bare monoclinic ZrO2(-111), surface Zr atom (bonded to 5 O, and to Cl of the adsorbate; 0.8 Å below the adsorbate-free surface's top heavy atom) beside the adsorbed product of the step TiCl3* → TiCl2* + Cl* (earlier: TiCl4 dissociates at its bond to Cl), coverage 0.75 per nm² | HSE06 ΔSCF on r2SCAN+rVV10 geometries (remark: its lab check passed, but had no case like this; the product may have lower forms; less sure for a transition metal in a compound) | XPS chemical shift of Zr 3d5/2 from the substrate component: 0.05 eV